DFT results

When the (110) surface of Dy3InS6 (Pnnm) (ending in In2S3 (out of In2S4) over S, from the bulk band edges) is calculated with r2SCAN (remark: 4f levels left out), the ionization potential (IP) is 6.50 eV.